Within DFT-r2SCAN, BaCuAuP4 (#43) (remark: doubtful) is found to have an electron effective mass m* of 0.31 m_0.

Within PET-OMAD-S (machine-learned potential), the (1 1 0) face of CaYPt2 (#225) (7.3 Å thick layer) is found to have a γ_surf of 0.98 J/m^2.

Within DFT-PBEsol, the (1 1 0) face of CrCoB (#69) (7.1 Å thick layer) (remark: doubtful) is found to have a γ_surf of 3.35 J/m^2.

Within rMS-RPBEl, the (0001) surface of Rh (R-3m) (6.5 Å film) (remark: doubtful: it includes the strain energy of another functional's geometry) is found to have a γ_surf of 2.05 J/m^2.

Neutral V_Ag (next to 8 Ag, 4 Mg and 2 Y) in MgY2Ag5 (#139) (calculated in a cell of 32 atoms) was studied in DFT-PBEsol, where its electronic density of states near the Fermi level (within about 0.4 eV) equals 0.568 states/eV per atom.

Within DFT-HSE06, the (10-11) face of tungsten dinitride (#181) (7.9 Å thick layer) is found to have a calculated E_gap of 1.26 eV.

Within DFT (LDA), Li8TeS3 (Pm-3m) is found to have a mean clamped-ion dielectric constant of 4.299, a n∞ (orientational average) of 2.074 and a Δn (ne − no) of 0.000.

Within DFT-PBEsol, Ge3Te4 (C2/m) is found to have an elastic Debye temperature θD of 189.0 K.